{"compound": "Ru (0001), bare", "system": "tricarbonyl(trimethylenemethane)ruthenium adsorbed on a full inhibitor layer of benzoic acid (bound by PhCOOH → C7H5O2* + ½ H2; 1.9 per nm²), less one molecule per cell,, lateral cell area 1.57 nm², under 10 Pa of gas", "method": "transition-state theory on r2SCAN+rVV10", "remark": "not checked against measurements; with estimated vibrations", "log10 of the equilibrium fractional coverage by the intact molecule, ignoring reactions (250 °C)": 0.0}
{"compound": "bare (100) face of TiN", "system": "reaction LaCp3 → C15H14La* + H* (by C-H scission, on the surface's metal atoms; LaCp3 = tris(cyclopentadienyl)lanthanum) at a full inhibitor layer of butanethiol (bound by BuSH → C4H9S* + ½ H2; 5.6 per nm²), A = 1.78 nm² per cell", "method": "optB88-vdW//r2SCAN+rVV10", "remark": "not checked against measurements; from a constrained structure, not a true saddle; other bonds change too; the inhibitors move aside, over an unknown barrier; the reference layer relaxed to a lower form", "transition-state energy (relative to the separated reactants) [eV]": 6.01, "activation barrier (from the adsorbed state) [eV]": 6.91, "shift of the transition-state energy by the inhibitor (inhibited less uninhibited surface, each at its best site) [eV]": 6.10}
{"compound": "amorphous SiO2 with 4.1 OH per nm²", "system": "reaction O-H* + HfCl4 → O-HfCl3* + HCl at a full inhibitor layer of (dimethylamino)dimethyl(3,3,3-trifluoropropyl)silane (bound by SiMe2(C2H4CF3)(NMe2) + H* → SiC5H10F3* + C2H7N; 2.1 per nm²), 1.45 nm² cell, gas at 10 Pa", "method": "transition-state theory on rev-vdW-DF2//r2SCAN+rVV10", "remark": "not checked against measurements; one patch of a glass that a learned potential made; the slab has a lower form; with estimated vibrations", "Arrhenius activation energy of the reaction from the adsorbed state (250 °C) [eV]": 0.82, "log10 of the rate constant of the reaction from the adsorbed state in s⁻¹ (250 °C)": 5.2, "log10 of the reverse rate constant in s⁻¹ (250 °C)": 11.1, "log10 of the reaction probability per collision (250 °C)": -8.2}
{"compound": "monoclinic ZrO2(-111), hydroxylated (4.5 bridging OH per nm²)", "system": "reaction [C5H7O2]* + Zr(NMe2)4 → NMe2* + [C5H7O2]Zr(NMe2)3* (Zr(NMe2)4 = tetrakis(dimethylamido)zirconium) at a full inhibitor layer of acetylacetone (enol) (bound by Hacac + OH* → C5H7O2* + H2O; 3.0 per nm²), lateral cell area 1.33 nm², under 10 Pa of gas", "method": "transition-state theory on HSE06-D3(BJ)//r2SCAN+rVV10", "remark": "not checked against measurements; a higher saddle may lie on the way; an unconfirmed saddle; with estimated vibrations", "log10 of the rate constant of the reaction from the adsorbed state in s⁻¹ (250 °C)": -18.6}
{"compound": "(0001)-oriented 4H-SiC whose topmost Si atoms each carry one OH", "system": "methoxo(methyl)bis(methylcyclopentadienyl)hafnium adsorbed, A = 0.98 nm² per cell", "method": "optB88-vdW//r2SCAN+rVV10", "remark": "not checked against measurements; on the hexagonally stacked one of this polytype's two terraces", "molecular adsorption energy (negative if bound) [eV]": -1.02}
{"compound": "Si0.5Ge0.5(100)-(2×1) slab with one H adsorbed on each atom of the surface dimers", "system": "reaction Si-H* + RuO4 → Si-(RuO4·H)*, lateral cell area 1.22 nm², under 10 Pa of gas", "method": "transition-state theory on HSE06-D3(BJ)//r2SCAN+rVV10", "remark": "r2SCAN+rVV10 missed its lab check on sticking probabilities; a lower, reacted state exists; its electronic state is in doubt; one random arrangement of the alloy", "Arrhenius activation energy of the reaction from the adsorbed state (250 °C) [eV]": 0.08, "log10 of the rate constant of the reaction from the adsorbed state in s⁻¹ (250 °C)": 11.6, "log10 of the reverse rate constant in s⁻¹ (250 °C)": -17.9, "log10 of the reaction probability per collision (250 °C)": -0.7}
{"compound": "native cobalt oxide, modelled as wurtzite CoO(0001) with 5.7 bridging OH/nm²", "system": "reaction O-[C6H11]* + MoCl5 → O-MoCl4* + [C6H11]Cl* at a full inhibitor layer of 3-hexyne (bound by hexyne + H* → C6H11*; 2.8 per nm²), A = 1.40 nm² per cell", "method": "HSE06-D3(BJ)//r2SCAN+rVV10", "remark": "not checked against measurements; a product has no bond to the surface, and might desorb; a surface atom is drawn up, over an unknown barrier; other bonds change too", "reaction energy (from the separated reactants to the adsorbed products) [eV]": -1.62}
{"compound": "amorphous HfO2 film surface with an areal OH density of 6.7/nm²", "system": "reaction O-[C4H12NSi]* + Hf(NO3)4 → O-Hf(NO3)3* + [C4H12NSi]NO3 at a full inhibitor layer of bis(dimethylamino)dimethylsilane (bound by SiMe2(NMe2)2 + H* → SiC4H12N* + C2H7N; 1.7 per nm²), lateral cell area 1.19 nm², under 10 Pa of gas", "method": "transition-state theory on optB88-vdW//r2SCAN+rVV10", "remark": "not checked against measurements; an unconfirmed saddle; one patch of a glass that a learned potential made; with estimated vibrations", "log10 of the rate constant of the reaction from the adsorbed state in s⁻¹ (250 °C)": -8.0}
{"compound": "wurtzite ZnO(0001) surface hydroxylated with 5.6 OH/nm² at bridging sites", "system": "reaction O-H* + MoCl5 → O-MoCl4* + HCl, A = 1.08 nm² per cell", "method": "rev-vdW-DF2//r2SCAN+rVV10", "remark": "r2SCAN+rVV10 missed its lab check on barriers; a higher saddle may lie on the way; includes a rearrangement of the surface; the polar slab has an unscreened field; the saddle may be that of another motion", "activation barrier (from the adsorbed state) [eV]": 1.58}
{"compound": "amorphous Al2O3 film surface with an areal OH density of 7.2/nm²", "system": "reaction O-H* + MoCl5 → O-MoCl4* + HCl at a full inhibitor layer of octylphosphonic acid (bound by OctPO3H2 → OctPO3H2*; 4.5 per nm²), less one molecule per cell,, A = 1.11 nm² per cell", "method": "r2SCAN+rVV10", "remark": "not checked against measurements; a product has no bond to the surface, and might desorb; a surface atom is drawn up, over an unknown barrier; one patch of a glass that a learned potential made; the reference layer relaxed to a lower form; the slab has a lower form", "reaction energy (from the separated reactants to the separated products) [eV]": -0.85}
{"compound": "H-terminated Si(110) (one H per top-layer Si atom)", "system": "reaction Si3H8 → SiH(SiH3)2* + H* (opening one of the surface's Si-Si bonds), A = 1.25 nm² per cell", "method": "r2SCAN+rVV10", "remark": "this method missed its lab check on barriers", "activation barrier (from the adsorbed state) [eV]": 2.49, "transition-state energy (relative to the separated reactants) [eV]": 2.16}
{"compound": "amorphous Ta2O5 film surface with an areal OH density of 4.7/nm²", "system": "reaction [C2H5O]* + MoCl5 → Cl* + [C2H5O]MoCl4 at a full inhibitor layer of ethanol (bound by EtOH + OH* → C2H5O* + H2O; 4.7 per nm²), less one molecule per cell,, lateral cell area 1.27 nm², under 10 Pa of gas", "method": "transition-state theory on r2SCAN+rVV10", "remark": "not checked against measurements; in the adsorbed product the ligand only bridges to the surface; one patch of a glass that a learned potential made; the separated products may be too high; the slab has a lower form; with estimated vibrations", "Arrhenius activation energy of desorption of the gaseous product (400 °C) [eV]": 0.94, "log10 of the prefactor of desorption of the gaseous product in s⁻¹ (400 °C)": 17.8, "log10 of the rate constant of desorption of the gaseous product in s⁻¹ (400 °C)": 10.8}
{"compound": "β-Si3N4(0001) slab with surface densities of 6.0 nm⁻² for Cl and 6.0 nm⁻² for NH", "system": "reaction MoCl5 → MoCl4(Cl)* + Cl* (in which the surface's Si-Cl bond parts, with what it took from the surface in brackets), A = 1.50 nm² per cell", "method": "rev-vdW-DF2//r2SCAN+rVV10", "remark": "r2SCAN+rVV10 missed its lab check on barriers", "activation barrier (from the adsorbed state) [eV]": 1.72, "transition-state energy (relative to the separated reactants) [eV]": 1.38}
{"compound": "bare NiSi(010), in the setting Pnma, whose b is the shortest axis", "system": "reaction [C4H9S]* + Hf(NMe2)4 → NMe2* + [C4H9S]Hf(NMe2)3 (Hf(NMe2)4 = tetrakis(dimethylamido)hafnium) at a full inhibitor layer of butanethiol (bound by BuSH → C4H9S* + H*; 4.4 per nm²), less one molecule per cell,, 1.13 nm² cell", "method": "r2SCAN+rVV10", "remark": "not checked against measurements; from a constrained structure, not a true saddle; the reference layer relaxed to a lower form; the slab has a lower form", "transition-state energy (relative to the separated reactants) [eV]": 1.15}
{"compound": "W (110), bare", "system": "reaction [C4H9S]* + ZrCl4 → Cl* + [C4H9S]ZrCl3 at a full inhibitor layer of butanethiol (bound by BuSH → C4H9S* + ½ H2; 6.1 per nm²), A = 1.48 nm² per cell", "method": "rev-vdW-DF2//r2SCAN+rVV10", "remark": "not checked against measurements; the top may be a constrained point on the way into the layer", "transition-state energy (relative to the separated reactants) [eV]": 3.73}
{"compound": "Cu2O(100) with a bridging-OH density of 5.6 nm⁻² (copper native-oxide model), holding the O-WCl4* left when WCl5 reacts with O-H* and releases HCl", "system": "H2 adsorbed, lateral cell area 1.43 nm², under 10 Pa of gas", "method": "transition-state theory on r2SCAN+rVV10", "remark": "not checked against measurements", "log10 of the equilibrium fractional coverage by the intact molecule, ignoring reactions (250 °C)": -9.3}
{"compound": "bare Rh(111)", "system": "reaction HfCl4 → HfCl4* (between the inhibitors) at a full inhibitor layer of (dimethylamino)trimethylsilane (bound by SiMe3(NMe2) → SiC5H14N* + ½ H2; 2.0 per nm²), 0.99 nm² cell", "method": "optB88-vdW//r2SCAN+rVV10", "remark": "not checked against measurements; its electronic state is in doubt; r2SCAN+rVV10's magnetism here may be an artefact; the inhibitors move aside, over an unknown barrier; the top may be a constrained point on the way into the layer", "transition-state energy (relative to the separated reactants) [eV]": -0.06, "activation barrier (from the adsorbed state) [eV]": 0.80}
{"compound": "bare Cu(111)", "system": "(cyclopentadienyl)tris(dimethylamido)hafnium adsorbed on a full inhibitor layer of (dimethylamino)dimethyl(octyl)silane (bound by SiMe2(nOct)(NMe2) → SiC12H28N* + ½ H2; 1.3 per nm²), 1.48 nm² cell", "method": "transition-state theory on rev-vdW-DF2//r2SCAN+rVV10", "remark": "not checked against measurements; with estimated vibrations", "log10 of the rate constant of molecular desorption in s⁻¹ (150 °C)": 12.3}
{"compound": "Mo (110), bare", "system": "reaction MoCl5 → MoCl4* + Cl* at a full inhibitor layer of butyltrihydroxysilane (bound by Si(nBu)(OH)3 → SiC4H11O3* + ½ H2; 5.2 per nm²), A = 1.54 nm² per cell", "method": "optB88-vdW//r2SCAN+rVV10", "remark": "not checked against measurements; includes a rearrangement of the surface; the inhibitors move aside, over an unknown barrier; the reference layer relaxed to a lower form; the top may be a constrained point on the way into the layer", "transition-state energy (relative to the separated reactants) [eV]": 1.75}
{"compound": "a-WO3 with 4.1 OH/nm² (W native oxide model)", "system": "reaction O-H* + MoO2Cl2 → O-MoO2Cl* + HCl at a full inhibitor layer of butylphosphonic acid (bound by BuPO3H2 + OH* → PC4H10O3* + H2O; 1.4 per nm²), less one molecule per cell,, A = 1.46 nm² per cell", "method": "r2SCAN+rVV10", "remark": "not checked against measurements; a lower path may exist; from a constrained structure, not a true saddle; one patch of a glass that a learned potential made; the constraint may raise the top", "transition-state energy (relative to the separated reactants) [eV]": -0.03, "activation barrier (from the adsorbed state) [eV]": 0.84, "shift of the transition-state energy by the inhibitor (inhibited less uninhibited surface, each at its best site) [eV]": 0.26}
{"compound": "GaN(0001), with OH on three in four of the top Ga atoms and H2O on the rest", "system": "reaction O-H* + MoCl5 → O-MoCl4* + HCl, 1.05 nm² cell", "method": "rev-vdW-DF2//r2SCAN+rVV10", "remark": "r2SCAN+rVV10 missed its lab check on barriers; a higher saddle may lie on the way; a lower, reacted state exists; includes a surface proton's move; other bonds change too; the polar slab has an unscreened field; the slab has a lower form", "activation barrier (from the adsorbed state) [eV]": 1.16}
{"compound": "amorphous MoO3 with 4.1 OH/nm² (model of the native oxide on Mo)", "system": "reaction MoCl5 → MoCl4* + Cl* at a full inhibitor layer of bis(dimethylamino)dimethylsilane (bound by SiMe2(NMe2)2 + H* → SiC4H12N* + C2H7N; 2.0 per nm²), less one molecule per cell,, A = 1.46 nm² per cell", "method": "rev-vdW-DF2//r2SCAN+rVV10", "remark": "not checked against measurements; one patch of a glass that a learned potential made; the reference layer relaxed to a lower form; the top may be a constrained point on the way into the layer", "transition-state energy (relative to the separated reactants) [eV]": -0.52, "activation barrier (from the adsorbed state) [eV]": 0.72, "shift of the transition-state energy by the inhibitor (inhibited less uninhibited surface, each at its best site) [eV]": 0.23}
{"compound": "Co (0001), bare", "system": "MoCl5 adsorbed on a full inhibitor layer of trimethoxy(propyl)silane (bound by Si(nPr)(OMe)3 → SiC6H15O3* + ½ H2; 1.4 per nm²), A = 1.47 nm² per cell", "method": "r2SCAN+rVV10", "shortest distance from the molecule's Cl to the surface's Co [Å]": 2.35, "shortest distance from the molecule's Mo to the surface's Co [Å]": 2.37, "height of the precursor's Mo above the undisturbed layer's top heavy atom [Å]": -2.6, "net Bader charge of the adsorbed molecule [e]": -1.61}
{"compound": "model Ru native oxide: disordered RuO2 overlayer on Ru(0001), 3.8 OH per nm²", "system": "reaction O-H* + Hf(NMe2)4 → O-Hf(NMe2)3* + HNMe2 (Hf(NMe2)4 = tetrakis(dimethylamido)hafnium) at a full inhibitor layer of acetylacetone (enol) (bound by Hacac + OH* → C5H7O2* + H2O; 2.5 per nm²), less one molecule per cell,, lateral cell area 1.57 nm², under 10 Pa of gas", "method": "transition-state theory on optB88-vdW//r2SCAN+rVV10", "remark": "not checked against measurements; an unconfirmed saddle; its electronic state is in doubt; one patch of a glass that a learned potential made; other bonds change too; with estimated vibrations", "Arrhenius activation energy of the reaction from the adsorbed state (250 °C) [eV]": 0.19, "log10 of the rate constant of the reaction from the adsorbed state in s⁻¹ (250 °C)": 8.2, "log10 of the reverse rate constant in s⁻¹ (250 °C)": 1.1, "log10 of the reaction probability per collision (250 °C)": 0.0}
{"compound": "OH-terminated hexagonal La2O3(0001) at a coverage of 10.0 OH nm⁻²", "system": "reaction Ru(tmm)(CO)3 → Ru(tmm)(CO)2* + CO (Ru(tmm)(CO)3 = tricarbonyl(trimethylenemethane)ruthenium), A = 1.20 nm² per cell", "method": "HSE06-D3(BJ)//r2SCAN+rVV10", "remark": "not checked against measurements; other bonds change too; the slab has a lower form; the surface has many forms, and lower ones may exist", "reaction energy (from the separated reactants to the adsorbed products) [eV]": 0.42, "reaction energy (from the separated reactants to the separated products) [eV]": 0.50, "desorption energy of the gaseous product [eV]": 0.08}
{"compound": "clean C54-TiSi2(001)", "system": "reaction C4H12NSi* + H2O → C4H13NSi + OH* at a full inhibitor layer of bis(dimethylamino)dimethylsilane (bound by SiMe2(NMe2)2 → SiC4H12N* + C2H6N*; 1.3 per nm²), A = 1.57 nm² per cell", "method": "r2SCAN+rVV10", "remark": "this method missed its lab check on layers' densities and losses; the slab has a lower form", "activation barrier (from the adsorbed state) [eV]": 0.65, "transition-state energy (relative to the separated reactants) [eV]": -0.14, "reaction energy (from the separated reactants to the adsorbed products) [eV]": -1.24, "reaction energy (from the separated reactants to the separated products) [eV]": 0.00, "desorption energy of the gaseous product [eV]": 1.23}